First-principles data

Compound & Space group & System & Functional & Remark & Result \\
\hline
hydroxylated anatase TiO2(001), with 4.7 terminal OH per nm² & - & surface Ti atom (bonded to 5 O, and to N of the adsorbate; 1.6 Å below the adsorbate-free surface's top heavy atom; one of 2 alike) beside intact adsorbed N2H4, coverage 0.78 per nm² & HSE06 ΔSCF on r2SCAN+rVV10 geometries & the real surface's full reconstruction is left out; its calibration, in a metal, may not carry over; less sure for a transition metal in a compound & BE(Ti 2p3/2) relative to E$_{vac}$ of the surface prior to adsorption (single-line experimental calibration) 463.67 eV \\
a-Ga-Zn-O (cation ratio Ga:Zn = 5:1) & - & Ga atom (bonded to 6 O; 3.94 Å from the defect) at an O vacancy (charge +2; the missing O was bonded to 3 Ga; nearest metals Ga at 1.9 Å, Ga at 2.6 Å, Ga at 2.8 Å, Ga at 3.0 Å and Ga at 3.0 Å) & r2SCAN meta-GGA & such values missed their lab check; a learned potential made the glass; includes a lasting rearrangement of the glass & ⁷¹Ga quadrupole coupling C_Q (eQV_zz/h) 15.0 MHz; EFG asymmetry parameter η 0.46 \\
Si at the Σ11 (332)[1$\bar{1}$0] STGB in fcc Al & - & substitutional at Al site, 2.67 solute atoms/nm² & r2SCAN + Landauer transport & this method missed its lab check on pure metals' clean boundaries; may not be converged & solute contribution to the specific grain boundary resistance -0.016 fΩ m²; specific resistance 0.351 fΩ m²; mean reflection coefficient for electrons 32.8 %; areal Landauer conductance 0.9342 ×10¹⁵ S/m² \\
gas-phase dissociative ionization e⁻ + AsMe2(tBu) → AsMe(tBu)⁺ + CH3 + 2 e⁻ & - & - & CCSD(T)//ωB97X-D3(BJ) & not checked against measurements & thermodynamic energy threshold E$_{thr}$ at 0 K 10.16 eV \\
diffusion of a vacant Ta site along the (10$\bar{1}$3) twin boundary in TaN of WC type & - & - & DFT (PBEsol) & not checked against measurements & barrier height for diffusive migration along [1$\bar{2}$10] 2.41 eV; barrier height for diffusive migration along [30$\bar{3}$$\bar{2}$] 3.49 eV; lowest activation energy for migration along the boundary minus that in the bulk 0.53 eV; migration barrier in the easiest direction minus the bulk's, plus the segregation energy -0.78 eV \\
sapphire (Al$_2$O$_3$) & - & bromine-for-oxygen substitution & HSE06 hybrid DFT & a lower state may be missing; the host's gap may be too narrow; this method missed its lab check & (+/-) CTL above the VBM 7.60 eV; (+/-) CTL below the CBM 0.52 eV \\
Rh(100): N$_2$* → 2 N* & - & - & harmonic transition-state theory on optB88-vdW//rev-vdW-DF2 & the same calculation in rev-vdW-DF2 missed its lab check on barriers & log10 of the forward rate coefficient in s⁻¹ at 200 °C -1.0; log10 of the forward rate coefficient in s⁻¹ at 300 °C 1.4; log10 of the forward rate coefficient in s⁻¹ at 400 °C 3.2; log10 k$_b$ (s⁻¹ per site, unit coverages) at 300 °C -2.6; log10 of the reactive sticking coefficient at 300 °C -9.8 \\
F/NH-terminated β-Si$_3$N$_4$(0001) (6.0 F/nm², 6.0 NH/nm²) & - & etch step (*N)2SiF2 + CHF3(g) → (*N)SiF3 + *N(CHF2) (CHF3 breaking the Si-N back bond; once the site has reacted with 1 HF; the site also has a dative bond to *NH2), 1.50 nm² surface cell & r2SCAN+rVV10 & - & outward dipole moment of the cell at the TS relative to the unreacted surface 0.55 e Å; change in surface-normal dipole per cell with products adsorbed vs. the pre-reaction surface (outward positive) 0.00 e Å \\
CO$_2$ at Al-terminated ZrAl$_3$(110) (D0₂₃ phase) & - & - & RPBE//rev-vdW-DF2 & the same calculation in rev-vdW-DF2 missed its lab check & E$_{ad}$ (negative = bound) -0.24 eV; energy of formation from H$_2$O(g), CH$_4$(g) and H$_2$(g) 1.78 eV \\
pristine Ru(0001) & - & band of the antisymmetric C-H stretch of CH3 bonded to three Ru (2 modes per cell) at the reacting site before the step Me* → CH2* + H* (earlier: Me is adsorbed alone), cell area 1.0 nm² & DFT (PBEsol) & such values missed their lab check in r2SCAN+rVV10 & mean harmonic wavenumber weighted by IR intensity 2715 cm-1 \\
amorphous InGaZnO$_4$ & - & O atom (bonded to 2 In and 1 Ga; to 2 In, 1 Ga and 1 Zn without the defect; 1.91 Å from the defect) at an O vacancy (charge +2; the missing O was bonded to 2 In and 2 Ga; nearest metals In at 2.2 Å, Ga at 2.3 Å, Ga at 2.4 Å, In at 2.7 Å and Ga at 3.3 Å) & r2SCAN meta-GGA & not checked against measurements; a learned potential made the glass; without the cell's charged background, about 0.2 eV higher per unit of positive charge; with the core hole its sign may differ & O 1s binding energy shift without final-state effects, relative to the O average in the defect-free film 0.28 eV; initial-state ΔBE(O 1s) vs. the same atom without the defect 0.35 eV \\
aqueous cleavage of the Si-O bond of Si(OH)$_3$-OC$_2$H$_5$ (a cluster model of deposited SiO$_2$) by OH⁻ & - & with 3 extra explicit water molecules and 1 M etchant, via an associative route & PBE0-D3(BJ)/SMD//B3LYP-D4 & this method missed its lab check & effective activation Gibbs energy at 25 °C (maximum rise above the lowest preceding minimum, reactants included) 52.9 kJ mol⁻¹; log10 of the per-bond transition state theory rate in s⁻¹ at 25 °C in 1 M etchant 3.5 \\
ordered Hf$_{0.5}$Zr$_{0.5}$O$_2$ & Cmmm, No. 65 & silver at an interstitial site & DD-RSH-CAM & a lower state may be missing; the carriers may be the host's own; less sure for a partly filled d or f shell; this method missed its lab check & (3+/2+) CTL above the VBM 1.53 eV; (3+/2+) CTL below the CBM 4.99 eV; (2+/+) CTL above the VBM 2.20 eV; (2+/+) CTL below the CBM 4.32 eV; (+/-) CTL above the VBM 5.52 eV; (+/-) CTL below the CBM 1.00 eV \\
one adsorbed Zr atom on the bare (110) surface of RuAl & - & - & rev-vdW-DF2 & - & minimum adatom–Ru distance at the TS of the lowest-barrier hop 2.18 Å; z$_{TS}$ − z$_{top}$(clean) for the lowest-barrier hop 1.92 Å; q$_{Bader}$(TS), lowest-barrier hop 0.94 e; unsigned Hirshfeld spin moment of the adatom in the transition state for the easiest hop 0.00 Bohr magnetons \\
4H-SiC(000$\bar{1}$) with one H on each top C atom, after adsorbing 3.1 HF per nm² & - & reaction HF(g) → HF(surface, split or whole), 0.98 nm² surface cell & (RPA+rSE)@PBEsol//r2SCAN+rVV10 & r2SCAN+rVV10 missed its lab check on metals; a rebuilt layer, which a real surface needn't reach; on the hexagonally stacked one of this polytype's two terraces & cumulative average reaction energy up to this coverage, starting from zero -1.34 eV \\
alpha-cristobalite SiO$_2$ (101) surface carrying 4.9 × 10¹⁴ single silanols/cm² & - & band of the Si-O stretch of OH bonded to Si (mixed with the bend of OH bonded to Si; motion of the slab's own bonds; 5 modes per cell) at the reacting site before the step Y-O-H* + HfCl4 → Y-O-HfCl3* + HCl (earlier: YCp3 binds at O-H and loses Cp as CpH, then H2O replaces the grafted group's Cp with OH, releasing CpH (twice)), cell area 1.6 nm² & DFT (PBEsol) & one OH had gained or lost an atom beforehand, which the equation doesn't show & average length of the stretching bonds 1.639 Å \\
tungsten on the silicon site near the Si$_4$O$_5$N$_2$/silicon(001) interface & - & 1.4 Å into the amorphous Si4O5N2 from interface 2, at a site bonded to 1 N + 3 O, Fermi level at the VBM of Si, against bcc W and Si & HSE06 hybrid DFT & one site in one model; includes a wider rearrangement of the stack; its rebonding leaves an atom further out short of a bond; a hybrid's energy for a metal is a doubtful reference; not checked against measurements & formation energy of the defect with charge q = -1 6.02 eV; formation energy of the defect with charge q = -2 7.57 eV \\
HfO2 & Pca21 & La on Hf's site next to interstitial H, charge +1, spin 1/2, about C1 symmetry, nucleus: Hf with 7 O at 2.02 to 2.29 Å, 2.09 Å from the atom with the most spin & HSE06 hybrid DFT & a lower, rearranged state exists; the electron may be partly the host's own; the isotropic part lacks core polarization & ¹⁷⁷Hf principal hyperfine coupling constant (smallest in magnitude) -23.8 MHz; principal component of A(¹⁷⁷Hf) with the second-largest magnitude -25.2 MHz; largest-magnitude principal value of the ¹⁷⁷Hf hyperfine tensor -27.5 MHz \\
an O vacancy with added NH near the interface of amorphous SiO2 on amorphous InGaZnO4 & - & 0.3 Å into the amorphous SiO2 from interface 1 & HSE06 hybrid DFT & one site in one model; the passivant doesn't stay bonded at the defect & total spin magnetic moment (q = +1) 1 Bohr magnetons; maximum on-site spin moment from Hirshfeld partitioning, on N, charge state +1 0.78 Bohr magnetons \\
a-Si$_4$O$_5$N$_2$ & - & reaction Si-O + HCl → Si-Cl + H-O of one molecule with one Si-O bond, at a typical Si–O–Si linkage of 124°, breaking bond 1.62 Å, target Si bonded to 3 O and 1 N, leaving O to 2 Si & r2SCAN+rVV10 & this method missed its lab check on reaction energies; a learned potential made the glass; the attacked bond doesn't fully break & reaction free energy (25 °C, 1 bar of each gas) 2.14 eV; reaction free energy (400 °C, 1 bar of each gas) 2.73 eV; reaction free energy (900 °C, 1 bar of each gas) 3.49 eV \\
reaction Al(Me-amd)(CH3)2* → Al(Me-amd)(CH3)* + CH3* on Al-terminated NiAl(100) & - & Me-amd: N,N'-dimethylacetamidinate & optB88-vdW//rev-vdW-DF2 & this method puts whole depositions too far uphill & ΔE$_{rxn}$ (species adsorbed separately) -0.59 eV \\
ScF3(100) at its fivefold site & - & ligand transfer F* + SiHCl(CH3)2 → Cl* + SiHF(CH3)2, which hands Cl to a top Sc atom (originally bonded to 5 F), 1.62 nm² cell & r2SCAN+rVV10 & this method missed its lab check on barriers; a lower path may exist; a more strongly bound state lies off this path & E$_a$,overall (largest rise from any state to a later one, incl. desorption) 0.74 eV \\
the gas-phase protolysis Al(CH3)(OH)2 + H2O → Al(OH)3 + CH4 & - & - & r2SCAN-D4//ωB97X-D3(BJ) & - & ΔH$_{rxn}$ at 298 K -134.7 kJ mol⁻¹ \\
TiC & Fm$\bar{3}$m, No. 225 & Ar bound to the C vacancy, Ar coordination: 6 Ti + 12 C & RPBE on rescaled r2SCAN geometries & not checked against measurements; the lowest interstitial has a host atom off its site, which may take a high barrier to reach & E$_b$ of interstitial Ar to the vacancy (no ZPE, E$_b$ > 0 for attraction) 3.35 eV; energy released when the vacancy captures an interstitial Ar atom (positive if exothermic, with r²SCAN zero-point correction) 3.34 eV \\